DFT results

Task: estimate the r²SCAN result for a neutral Se vacancy defect (v_Se) (site 2 of 5) in Hg2Zn3Se5 [Cm, no. 8] (30-atom cell).
Answer: calculated widest gap in the density of states around EF 0.587 eV and calculated E_LUMO − E_HOMO 0.587 eV